{"formula": "Ti(NH2)Cl2* on N/Ti-terminated TiN(100)", "xc": "rev-vdW-DF2", "nearest-neighbour Ti_ads–N_surf distance [angstrom]": 1.94, "nearest-neighbor distance from adsorbate Ti to surface Ti [angstrom]": 2.85, "nearest-neighbour Cl_ads–Ti_surf distance [angstrom]": 2.67, "nearest-neighbour N_ads–Ti_surf distance [angstrom]": 2.17, "adsorbate Ti–Cl bond length [angstrom]": 2.32, "adsorbate Ti–N bond length [angstrom]": 2.01}